Simulation summary

[LAK on r²SCAN geometries] amorphous multicomponent oxide with In, Ga and Zn cations in a mole ratio of 5:1:3, In atom (bonded to 6 O; 2.60 Å from the defect) at interstitial H (charge +1; as a hydroxyl; nearest metals Zn at 2.4 Å, Zn at 2.5 Å, Zn at 2.5 Å, In at 2.6 Å and In at 2.7 Å) (remark: such values missed their lab check, which had only other elements; a learned potential made the glass; the structure isn't a minimum in HSE06; includes a lasting rearrangement of the glass): C_Q(¹¹⁵In) = -174 MHz
[PBEsol on HSE06 geometries] α-aluminium oxide, La_{Al}–Hf_{Al} pair, charge 0, spin 1/2, about C3 symmetry, nucleus: Al with 6 O at 1.84 to 2.01 Å, 3.57 Å from the atom with the most spin, mean of 3 alike: ²⁷Al quadrupolar coupling constant = -3.76 MHz, Voronoi spin population of the atom = 0.001 electrons
[r²SCAN+rVV10//rev-vdW-DF2] reaction Ni(EtCp)2(g) + H2(g) + 2 SiH4(g) → NiSi2(s) + 7 C2H4(g) (remark: this method missed its lab check, putting depositions too far uphill): reaction energy without zero-point or thermal corrections = 0.26 eV, free energy change of the reaction at 200 °C, 1 bar of each gas = -1.86 eV, free energy change of the reaction at 300 °C, 1 bar of each gas = -2.37 eV, free energy change of the reaction at 400 °C, 1 bar of each gas = -2.88 eV
[harmonic transition-state theory on rev-vdW-DF2] CH2N* → CH2* + N* on θ-CuAl2(101) (Al/Cu-terminated) (remark: this method missed its lab check on barriers): log₁₀ of the forward rate constant k_f (s⁻¹) at 200 °C = 0.4, log₁₀ of the forward rate constant k_f (s⁻¹) at 300 °C = 2.7, log₁₀ of the forward rate constant k_f (s⁻¹) at 400 °C = 4.4
[r²SCAN+rVV10] α-cristobalite SiO2(101) with 4.9 Si-CH3 per nm², etch step (*O)3Si(CH3) + HF(g) + H2O(g) → (*O)3SiF + CH4(g) + H2O(g) (HF replacing CH3, with H2O as the proton's relay), 1.63 nm² cell: d(Si–F) of the new bond in the product = 1.58 Å
[RPBE + transition-state theory with a kT/h prefactor] oxygen vacancy near the interface between Al2O3 and In-terminated InP(001), 0.1 Å into the amorphous Al2O3 from interface 1, the upper cation-terminated (001) face of InP against Al2O3, total charge 0, reaction: the O vacancy + H2 → 2 H on its cations (remark: one path at one site in one model; the products have a lower arrangement; not checked against measurements): log10 k_r (s⁻¹, ZPE-corrected, T = 125 °C) = 1.8, log10 k_r (s⁻¹, ZPE-corrected, T = 400 °C) = 6.6
[ωB97M-V/SMD//B3LYP-D4] the intermediate in the aqueous cleavage of the Si-Si bond of SiH2(SiH3)-SiH3 (a cluster model of silicon) by F⁻, no further explicit waters, etchant at 1 mol/L, associative path; at this point: adduct: Si(central)–Si(leaving) Wiberg index = 0.78, partial charge on the central Si from IAO population analysis = 0.59 e, leaving-silicon IAO charge = 0.14 e, new-bond Si–F Wiberg index = 0.34
[r2SCAN meta-GGA] cubic boron arsenide, Ta_{i} center, ground-state configuration along the migration path (remark: not checked against measurements): relaxation volume for q = +1, E_F at the VBM = 24.6 Å3, Ω_rel for q = +1 with E_F at the conduction-band minimum = 23.5 Å3
[RPBE on r²SCAN geometries] niobium trialuminide (space group I4/mmm, #139), manganese diffusing by the vacancy mechanism, on the Al sublattice, in a pair with one Al vacancy (remark: the same calculation in r2SCAN missed its lab check): activation energy of diffusion at a fixed vacancy concentration = 1.22 eV
[r²SCAN with HSE06 band edges + a polaron self-interaction correction] GaAl3P4 (space group P-43m, #215), Li_{Al} center, ordered alloy, under the most favorable growth conditions for the defect, Δμ_Li = -1.19 eV and Δμ_Al = -1.38 eV relative to the elemental phases (remark: not checked against measurements): ΔE_f(q = -1) with the Fermi energy at the VBM = 3.36 eV
[r²SCAN with HSE06 band edges] ferroelectric LiNbO3 (space group R3c), Re on Li's site (remark: spin-orbit coupling matters here, and is left out; less sure for a partly filled d or f shell; an unsure finite-size correction; a charge may not be stable; the host's gap is unsure): (5+/4+) transition level above the valence band = 2.34 eV, (5+/4+) transition level below the conduction band = 2.69 eV
[r2SCAN meta-GGA] amorphous Ga-Zn oxide (Ga:Zn = 1:5), Zn atom (bonded to 4 O; 2.80 Å from the defect) at interstitial H (charge +1; as a hydroxyl; nearest metals Zn at 2.5 Å, Zn at 2.5 Å, Zn at 2.6 Å, Zn at 2.8 Å and Zn at 2.9 Å) (remark: such values missed their lab check; a learned potential made the glass; includes a lasting rearrangement of the glass): nuclear quadrupole coupling constant C_Q of ⁶⁷Zn = -11.9 MHz, η_Q = 0.84